Relaxed structures from a DFT study of Si on Ga's site at the As core of the Frank partial of vacancy type in GaAs (F-43m)

They can include metastable forms and reference structures, such as a clean host or a free molecule. Learned potentials proposed many of the starting structures, and made any amorphous part.

The defect in the dipole's cell (As308Ga307Si, charge -1), relaxed in r2SCAN:
616
Lattice="21.3215 -21.2769 -1.8854 20.0624 21.2769 1.9412 0 0 16.0337" pbc="T T T"
As 23.976 -11.877 0.049
Ga 26.297 -11.041 0.031
As 26.297 -8.58 0.033
Ga 28.545 -7.609 0.012
As 33.074 -7.444 0.035
Ga 7.87 -6.633 0.043
As 28.518 -5.2 0.025
Ga 24.013 -4.543 0.041
As 7.916 -4.166 0.035
Ga 30.564 -3.875 0.036
As 35.284 -3.728 0.05
Ga 10.283 -3.61 -0.033
Ga 3.356 -2.962 0.029
As 24.097 -2.108 0.039
Ga 29.546 -1.695 0.039
Ga 26.365 -1.23 0.023
As 3.496 -0.478 0.042
As 37.711 -0.351 0.048
As 19.107 -18.342 0.089
Ga 21.495 -17.581 0.091
As 21.586 -15.117 0.071
Ga 23.947 -14.343 0.061
Ga 16.95 -14.102 0.075
As 17.006 -11.636 0.068
Ga 19.352 -10.948 0.063
Ga 12.433 -10.408 0.075
As 19.382 -8.497 0.06
As 12.448 -7.955 0.085
Ga 21.707 -7.757 0.051
Ga 14.815 -7.397 0.055
Ga 35.276 -6.253 0.055
As 21.712 -5.31 0.051
As 14.847 -4.965 0.053
Ga 17.19 -4.337 0.063
Ga 37.641 -2.848 0.055
As 17.248 -1.913 0.09
Ga 19.564 -1.179 0.067
Ga 12.701 -0.634 0.05
As 12.709 1.751 0.756
Ga 9.471 7.577 1.809
As 7.368 6.178 1.937
As 14.091 7.638 1.911
As 9.54 10.036 1.878
As 16.307 11.025 1.949
Ga 11.687 11.345 1.917
Ga 27.469 -14.295 2.035
As 27.485 -11.789 2.039
Ga 29.693 -10.618 2.018
As 29.769 -8.156 2.033
Ga 25.158 -7.765 2.04
Ga 31.894 -6.775 2.044
As 25.155 -5.312 2.043
Ga 27.416 -4.381 2.028
As 31.897 -4.266 2.04
As 4.497 -3.849 2.033
Ga 34.058 -2.927 2.048
As 27.727 -1.95 2.031
Ga 22.993 -1.249 2.048
As 7.142 -0.686 2.047
As 34.071 -0.297 2.041
Ga 4.805 0.305 2.03
Ga 38.953 0.454 2.049
Ga 31.881 0.997 2.031
As 22.99 1.178 2.048
Ga 25.302 1.95 2.035
Ga 18.537 2.114 2.043
As 4.975 2.807 2.004
As 32.16 3.479 2.021
Ga 7.386 3.604 2.005
Ga 34.545 4.033 2.023
As 25.304 4.357 2.026
Ga 27.651 4.924 2.022
Ga 20.84 5.311 2.03
As 34.655 6.519 2.012
As 27.727 7.356 2.006
As 20.848 7.747 1.998
Ga 30.106 7.859 2.008
Ga 23.164 8.482 1.999
Ga 16.328 8.582 1.971
As 30.128 10.313 1.999
As 23.191 10.923 1.985
Ga 25.532 11.604 1.989
Ga 18.611 11.864 1.967
As 25.567 14.05 1.978
As 18.639 14.321 1.955
Ga 20.979 15.101 1.967
As 21.047 17.56 1.958
As 22.681 -18.41 2.098
Ga 17.941 -17.49 2.092
As 25.125 -15.155 2.066
As 18.067 -15.011 2.079
Ga 20.429 -14.278 2.077
As 20.484 -11.812 2.066
As 13.55 -11.338 2.069
Ga 22.823 -11.047 2.056
Ga 15.903 -10.719 2.071
As 22.847 -8.587 2.053
As 15.925 -8.268 2.071
As 8.96 -7.575 2.051
Ga 18.271 -7.623 2.066
Ga 11.309 -6.972 2.06
As 18.295 -5.183 2.069
As 11.324 -4.492 2.063
Ga 20.611 -4.457 2.058
Ga 13.729 -4.121 2.056
Ga 6.883 -3.181 2.052
As 20.687 -2.019 2.062
As 13.686 -1.722 2.058
Ga 16.052 -1.077 2.053
As 16.239 1.349 2.055
As 18.548 4.535 2.056
Ga 13.962 5.243 2.16
As 11.545 4.764 2.513
As 12.747 1.498 3.337
As 10.85 6.891 3.682
Ga 12.903 8.274 3.906
As 12.9 10.71 3.922
As 15.152 14.252 3.944
As 17.505 17.599 3.948
As 19.966 20.873 3.945
Ga 26.286 -11.041 4.043
As 26.29 -8.579 4.047
As 12.45 -7.941 4.042
Ga 28.523 -7.579 4.029
As 33.082 -7.462 4.043
As 28.504 -5.18 4.039
Ga 24.015 -4.544 4.049
Ga 30.561 -3.874 4.042
As 35.285 -3.732 4.049
Ga 3.351 -2.965 4.028
As 17.228 -1.88 4.049
Ga 29.543 -1.694 4.022
Ga 19.55 -1.165 4.05
Ga 26.366 -1.238 4.047
As 3.488 -0.482 4.003
Ga 1.156 0.393 3.996
As 30.541 0.502 4.04
Ga 35.363 0.52 4.036
As 26.397 1.145 4.049
Ga 21.85 2.021 4.044
Ga 15.004 2.138 4.034
As 8.556 2.604 4.038
As 35.62 3.051 4.031
Ga 3.755 3.643 3.99
As 28.738 4.113 4.045
As 21.916 4.454 4.042
Ga 31.127 4.477 4.039
Ga 24.225 5.191 4.045
As 31.213 6.935 4.018
Ga 33.577 7.48 4.018
As 24.273 7.62 4.004
As 17.436 7.786 3.995
Ga 26.614 8.273 3.989
Ga 19.733 8.589 4.003
As 26.645 10.705 3.987
As 19.748 11.035 3.979
Ga 29.019 11.245 3.998
Ga 15.134 11.774 3.954
Ga 22.074 11.794 3.986
As 22.119 14.248 3.975
Ga 24.472 14.96 3.984
Ga 17.468 15.13 3.957
Ga 19.872 18.397 3.956
As 19.11 -18.343 4.1
Ga 21.499 -17.585 4.103
As 21.586 -15.12 4.084
Ga 23.946 -14.347 4.074
Ga 16.948 -14.107 4.081
As 23.97 -11.879 4.062
As 17.005 -11.641 4.073
Ga 19.352 -10.949 4.071
Ga 12.439 -10.394 4.058
As 19.383 -8.497 4.068
Ga 21.708 -7.757 4.059
Ga 14.814 -7.371 4.079
Ga 7.868 -6.65 4.061
Ga 35.278 -6.258 4.057
As 21.713 -5.31 4.061
As 14.835 -4.932 4.086
Ga 17.179 -4.31 4.064
As 7.906 -4.187 4.065
Ga 37.641 -2.849 4.062
As 24.096 -2.109 4.055
Ga 12.69 -0.78 4.122
As 37.711 -0.351 4.052
Ga 8.229 0.101 4.147
As 19.542 1.267 4.084
As 15.17 4.522 4.109
Ga 17.432 5.357 4.059
Ga 10.271 -3.652 4.167
Ga 11.034 3.105 4.228
As 10.341 -1.234 4.806
Ga 28.614 1.822 4.802
Ga 9.56 7.338 5.805
As 9.607 9.888 5.84
As 7.354 6.142 5.904
As 13.993 7.535 5.95
Ga 11.691 11.318 5.924
Ga 27.503 -14.316 6.049
As 27.496 -11.805 6.037
Ga 29.725 -10.663 5.963
As 29.78 -8.184 6.008
Ga 31.898 -6.782 6.041
Ga 27.415 -4.375 6.047
As 31.896 -4.266 6.046
As 4.467 -3.859 6.04
As 27.746 -1.946 6.048
As 34.131 -0.331 6.049
Ga 4.663 0.328 6.026
Ga 31.939 0.874 6.041
As 22.931 1.17 6.049
Ga 25.216 1.911 6.038
As 4.955 2.812 5.994
As 32.157 3.413 6.03
Ga 7.379 3.595 6.015
Ga 34.53 4.024 6.034
As 25.343 4.34 6.031
Ga 27.674 5.058 6.027
Ga 20.81 5.296 6.048
As 34.652 6.511 6.024
As 27.712 7.455 6.014
As 20.858 7.736 6.003
Ga 30.109 7.882 6.015
Ga 16.244 8.523 5.992
Ga 23.17 8.48 6.006
As 30.135 10.334 6.007
As 23.191 10.92 5.991
As 16.284 10.986 5.967
Ga 25.535 11.583 5.998
Ga 18.591 11.846 5.98
As 25.567 14.033 5.99
As 18.628 14.308 5.966
Ga 20.969 15.095 5.974
As 21.041 17.556 5.963
As 22.694 -18.408 6.112
Ga 17.939 -17.489 6.1
As 25.143 -15.154 6.076
As 18.064 -15.009 6.088
Ga 20.425 -14.276 6.084
As 20.482 -11.81 6.076
As 13.54 -11.318 6.075
Ga 22.82 -11.044 6.066
Ga 15.901 -10.73 6.076
As 22.845 -8.584 6.064
As 15.926 -8.284 6.071
Ga 25.156 -7.76 6.052
As 8.975 -7.584 6.065
Ga 18.267 -7.619 6.069
Ga 11.358 -7.096 6.074
As 25.155 -5.308 6.054
As 18.284 -5.179 6.068
As 11.407 -4.671 6.079
Ga 20.601 -4.458 6.062
Ga 13.738 -4.011 6.093
Ga 6.834 -3.178 6.055
Ga 34.075 -2.948 6.054
As 20.649 -2.021 6.064
As 13.844 -1.566 6.128
Ga 22.962 -1.257 6.053
Ga 16.189 -1.03 6.084
As 6.913 -0.658 6.078
Ga 38.96 0.452 6.06
As 16.051 1.373 6.125
Ga 18.38 2.117 6.08
As 18.509 4.54 6.078
Ga 13.877 5.087 6.091
As 12.107 3.426 6.372
As 10.363 -1.189 7.337
Ga 28.612 1.824 7.276
As 10.715 6.878 7.857
Ga 12.817 8.23 7.941
As 12.881 10.684 7.938
Ga 26.298 -11.041 8.046
As 26.298 -8.581 8.049
Ga 28.545 -7.609 8.027
As 28.518 -5.201 8.04
Ga 10.274 -3.616 7.977
Ga 3.356 -2.962 8.046
Ga 26.359 -1.229 8.038
Ga 8.292 0.209 7.973
Ga 1.161 0.395 8.034
As 30.538 0.503 8.039
As 26.392 1.153 8.033
As 8.591 2.813 8.032
As 35.62 3.049 8.037
Ga 3.776 3.643 8.003
As 28.737 4.12 8.014
As 21.923 4.451 8.044
Ga 31.127 4.479 8.018
Ga 24.228 5.19 8.018
As 31.213 6.937 8.017
Ga 33.574 7.494 8.023
As 24.271 7.619 8.016
As 17.446 7.784 7.99
Ga 26.611 8.27 8.035
Ga 19.74 8.585 7.996
As 26.641 10.701 8.013
As 19.75 11.031 7.984
Ga 29.014 11.241 8.013
Ga 15.11 11.774 7.96
Ga 22.074 11.79 7.992
As 22.112 14.243 7.981
As 15.147 14.257 7.954
Ga 24.461 14.952 7.987
Ga 17.465 15.135 7.966
As 17.508 17.604 7.956
Ga 19.879 18.403 7.966
As 19.99 20.878 7.958
As 19.108 -18.342 8.105
Ga 21.496 -17.581 8.108
As 21.586 -15.117 8.087
Ga 23.947 -14.343 8.077
Ga 16.95 -14.101 8.091
As 23.976 -11.877 8.066
As 17.006 -11.635 8.084
Ga 19.351 -10.943 8.079
Ga 12.433 -10.408 8.091
As 19.379 -8.49 8.076
As 12.448 -7.955 8.101
Ga 21.704 -7.753 8.067
Ga 14.814 -7.392 8.07
As 33.076 -7.449 8.053
Ga 7.867 -6.639 8.06
Ga 35.276 -6.255 8.072
As 21.707 -5.306 8.067
As 14.845 -4.96 8.068
Ga 24.009 -4.54 8.057
Ga 17.187 -4.323 8.08
As 7.911 -4.173 8.051
Ga 30.564 -3.876 8.051
As 35.285 -3.73 8.067
Ga 37.641 -2.848 8.073
As 24.09 -2.105 8.055
As 17.235 -1.902 8.103
Ga 29.546 -1.696 8.056
Ga 19.55 -1.17 8.084
Ga 12.679 -0.596 8.095
As 3.495 -0.477 8.059
As 37.71 -0.352 8.065
Ga 35.363 0.519 8.061
As 19.557 1.261 8.055
Ga 21.857 2.018 8.058
Ga 10.678 4.375 8.123
As 15.105 4.525 8.125
Ga 17.378 5.356 8.084
Ga 14.942 2.125 8.236
As 12.587 1.741 8.866
Ga 9.484 7.566 9.821
As 14.085 7.659 9.943
As 9.545 10.027 9.894
Ga 11.69 11.339 9.936
Ga 27.469 -14.296 10.049
Ga 29.693 -10.617 10.031
As 29.769 -8.157 10.048
Ga 27.415 -4.381 10.042
As 4.499 -3.847 10.05
As 27.725 -1.949 10.044
Ga 4.81 0.306 10.044
Ga 31.881 0.997 10.047
As 4.976 2.808 10.022
As 32.16 3.479 10.037
Ga 7.386 3.603 10.025
Ga 34.545 4.033 10.039
As 25.303 4.357 10.041
Ga 27.65 4.923 10.038
Ga 20.824 5.307 10.045
As 7.372 6.177 9.953
As 34.655 6.52 10.028
As 27.726 7.356 10.023
As 20.846 7.744 10.013
Ga 30.106 7.858 10.025
Ga 23.161 8.48 10.016
Ga 16.326 8.587 9.984
As 30.128 10.312 10.016
As 23.189 10.921 10.001
As 16.308 11.029 9.967
Ga 25.53 11.602 10.006
Ga 18.611 11.867 9.983
As 25.565 14.047 9.995
As 18.639 14.323 9.972
Ga 20.979 15.102 9.984
As 21.047 17.561 9.975
As 22.682 -18.41 10.115
Ga 17.941 -17.49 10.109
As 25.125 -15.155 10.082
As 18.067 -15.01 10.096
Ga 20.429 -14.277 10.092
As 20.484 -11.811 10.081
As 27.485 -11.79 10.054
As 13.55 -11.337 10.086
Ga 22.823 -11.046 10.071
Ga 15.903 -10.718 10.087
As 22.846 -8.586 10.068
As 15.925 -8.268 10.085
Ga 25.158 -7.765 10.055
As 8.96 -7.578 10.068
Ga 18.269 -7.616 10.083
Ga 11.308 -6.972 10.075
Ga 31.894 -6.775 10.06
As 25.154 -5.312 10.057
As 18.29 -5.175 10.088
As 11.322 -4.493 10.076
Ga 20.607 -4.453 10.075
As 31.897 -4.267 10.055
Ga 13.727 -4.119 10.072
Ga 6.886 -3.179 10.065
Ga 34.058 -2.927 10.065
As 20.68 -2.014 10.078
As 13.696 -1.724 10.072
Ga 22.988 -1.247 10.065
Ga 16.066 -1.071 10.095
As 7.154 -0.68 10.057
As 34.071 -0.297 10.057
Ga 38.953 0.455 10.066
As 22.981 1.18 10.064
As 16.242 1.321 10.129
Ga 25.294 1.95 10.051
Ga 18.509 2.1 10.081
As 18.535 4.527 10.062
Ga 13.967 5.263 10.145
As 11.554 4.751 10.537
As 12.725 1.485 11.394
As 10.85 6.882 11.706
Ga 12.895 8.273 11.935
As 12.897 10.71 11.949
Ga 28.522 -7.579 12.044
Ga 3.353 -2.965 12.046
Ga 29.542 -1.693 12.037
As 3.493 -0.482 12.019
Ga 1.159 0.393 12.011
Ga 14.992 2.14 12.046
As 35.621 3.052 12.048
Ga 3.756 3.643 12.008
As 31.213 6.935 12.035
Ga 33.577 7.481 12.035
As 24.273 7.62 12.02
As 17.435 7.785 12.01
Ga 26.613 8.272 12.006
Ga 19.732 8.588 12.017
As 26.644 10.705 12.004
As 19.748 11.035 11.995
Ga 29.019 11.243 12.014
Ga 15.132 11.773 11.973
Ga 22.075 11.794 12.002
As 22.12 14.248 11.992
As 15.151 14.252 11.963
Ga 24.473 14.961 12.001
Ga 17.468 15.13 11.975
As 17.505 17.599 11.965
Ga 19.873 18.397 11.973
As 19.967 20.873 11.963
As 19.11 -18.343 12.116
Ga 21.499 -17.585 12.119
As 21.586 -15.12 12.099
Ga 23.946 -14.347 12.089
Ga 16.948 -14.107 12.097
As 23.97 -11.879 12.078
As 17.006 -11.641 12.089
Ga 26.286 -11.041 12.058
Ga 19.352 -10.949 12.086
Ga 12.439 -10.394 12.075
As 26.289 -8.579 12.062
As 19.383 -8.498 12.083
As 12.45 -7.94 12.058
Ga 21.708 -7.757 12.075
As 33.08 -7.457 12.062
Ga 14.815 -7.376 12.094
Ga 7.867 -6.652 12.076
Ga 35.278 -6.256 12.075
As 21.713 -5.31 12.075
As 28.504 -5.18 12.053
As 14.838 -4.939 12.098
Ga 24.015 -4.544 12.065
Ga 17.182 -4.314 12.096
As 7.905 -4.189 12.079
Ga 30.561 -3.873 12.056
As 35.285 -3.73 12.066
Ga 37.641 -2.848 12.08
As 24.097 -2.11 12.069
As 17.234 -1.886 12.089
Ga 19.553 -1.167 12.073
Ga 26.368 -1.237 12.062
Ga 12.682 -0.804 12.126
As 37.712 -0.351 12.069
As 30.542 0.502 12.056
Ga 35.364 0.521 12.053
As 26.399 1.146 12.062
As 19.548 1.265 12.111
Ga 21.855 2.021 12.071
As 8.555 2.607 12.062
As 28.739 4.114 12.061
As 15.163 4.524 12.109
As 21.916 4.453 12.054
Ga 31.128 4.478 12.055
Ga 24.225 5.191 12.06
Ga 17.428 5.354 12.061
Ga 10.271 -3.657 12.181
Ga 8.238 0.102 12.164
Ga 11.032 3.096 12.258
As 10.341 -1.244 12.825
Ga 28.616 1.823 12.816
Ga 9.55 7.349 13.812
As 7.35 6.145 13.92
As 9.603 9.896 13.857
Ga 11.687 11.325 13.944
Ga 29.72 -10.658 13.979
As 29.778 -8.179 14.025
Ga 4.669 0.326 14.043
As 4.956 2.812 14.013
As 32.157 3.413 14.047
Ga 7.377 3.6 14.036
As 25.345 4.34 14.046
Ga 27.676 5.059 14.043
As 34.652 6.511 14.041
As 13.999 7.529 13.98
As 27.713 7.456 14.03
As 20.858 7.736 14.017
Ga 30.109 7.882 14.032
Ga 16.248 8.522 14.006
Ga 23.171 8.48 14.023
As 30.135 10.334 14.024
As 23.19 10.919 14.008
As 16.285 10.984 13.986
Ga 25.535 11.582 14.014
Ga 18.592 11.845 13.996
As 25.566 14.032 14.007
As 18.629 14.307 13.984
Ga 20.97 15.094 13.991
As 21.042 17.556 13.98
As 22.693 -18.408 14.129
Ga 17.939 -17.489 14.117
As 25.141 -15.154 14.093
As 18.064 -15.009 14.105
Ga 20.426 -14.276 14.101
Ga 27.5 -14.314 14.066
As 20.483 -11.811 14.092
As 27.494 -11.803 14.054
As 13.54 -11.318 14.092
Ga 22.821 -11.045 14.082
Ga 15.901 -10.732 14.093
As 22.846 -8.584 14.079
As 15.926 -8.287 14.088
Ga 25.157 -7.761 14.068
As 8.975 -7.583 14.082
Ga 18.269 -7.628 14.088
Ga 11.357 -7.097 14.091
Ga 31.895 -6.776 14.058
As 25.156 -5.308 14.07
As 18.291 -5.191 14.089
As 11.406 -4.671 14.098
Ga 20.606 -4.463 14.08
Ga 27.417 -4.376 14.063
As 31.894 -4.261 14.063
Ga 13.741 -4.033 14.105
As 4.468 -3.861 14.057
Ga 6.835 -3.179 14.07
Ga 34.074 -2.946 14.071
As 20.658 -2.027 14.081
As 27.747 -1.947 14.064
As 13.848 -1.589 14.125
Ga 22.97 -1.26 14.071
Ga 16.185 -1.042 14.124
As 6.918 -0.662 14.092
As 34.132 -0.33 14.065
Ga 38.961 0.452 14.076
Ga 31.941 0.875 14.057
As 22.946 1.167 14.066
Ga 25.228 1.911 14.055
Ga 18.411 2.124 14.113
Ga 34.53 4.024 14.05
As 18.516 4.543 14.083
Ga 13.876 5.08 14.088
Ga 20.821 5.298 14.061
As 16.045 1.391 14.185
As 12.094 3.454 14.412
Ga 28.617 1.824 15.29
As 10.367 -1.179 15.367
As 10.701 6.91 15.871
Ga 8.283 0.217 15.999
As 8.601 2.827 16.048
Ga 3.775 3.643 16.02
As 28.738 4.12 16.03
Ga 31.128 4.479 16.035
Ga 24.234 5.191 16.035
As 31.213 6.937 16.034
Ga 33.574 7.494 16.04
As 24.272 7.62 16.033
As 17.44 7.771 16.007
Ga 12.814 8.238 15.958
Ga 19.739 8.576 16.013
As 12.883 10.69 15.955
As 26.641 10.702 16.03
As 19.747 11.024 16.001
Ga 29.014 11.242 16.03
Ga 15.111 11.777 15.977
Ga 22.072 11.786 16.009
As 22.111 14.24 15.998
As 15.148 14.259 15.971
Ga 24.46 14.951 16.005
Ga 17.466 15.136 15.983
As 17.509 17.605 15.973
Ga 19.88 18.403 15.983
As 19.993 20.879 15.973
Ga 1.163 0.395 16.051
As 30.541 0.502 16.055
Ga 35.364 0.519 16.078
As 26.399 1.152 16.051
As 19.583 1.253 16.071
Ga 21.88 2.019 16.073
As 35.62 3.049 16.054
Ga 10.647 4.434 16.14
As 21.928 4.452 16.06
Ga 17.415 5.341 16.101
Ga 26.613 8.271 16.052
Si 15.011 2.151 16.241
As 15.116 4.494 16.15
